{"formula": "TiHfF7", "sg": "Amm2, orthorhombic", "xc": "r2SCAN+U", "max. atomic moment [μ_B]": 0.74, "saturation magnetization [T]": 0.00, "lowest energy among non-FM spin configurations, referenced to FM [meV per magnetic atom]": -10.4}
{"formula": "SrCaRu4As4", "sg": "Cmmm", "xc": "r2SCAN meta-GGA", "formation energy from the elements [eV/atom]": -0.74}
{"formula": "VCoY2N4", "sg": "Pmmm, orthorhombic", "xc": "r2SCAN meta-GGA", "volume [A^3/atom]": 11.8}
{"formula": "MoAu2PtO6", "sg": "Cmmm, orthorhombic", "xc": "r2SCAN meta-GGA", "formation energy from the elements [eV/atom]": -0.77}
{"formula": "Mn8Ti3Sc", "sg": "Cm, monoclinic", "xc": "r2SCAN meta-GGA", "net magnetic moment μ [Bohr magnetons per atom]": 0.00}
{"formula": "TiScMnO5", "sg": "Pnma, orthorhombic", "xc": "r2SCAN+U", "volume [A^3/atom]": 12.1}
{"formula": "HfCuO3", "sg": "P21, monoclinic", "xc": "r2SCAN meta-GGA", "ρ [g/cm3]": 8.68, "decomposition energy (negative if stable) [meV atom⁻¹]": 57, "cohesive energy of the solid [eV/atom]": 6.29}
{"formula": "NiGe(BO3)2", "sg": "R-3", "xc": "r2SCAN+U", "volume [A^3/atom]": 8.6}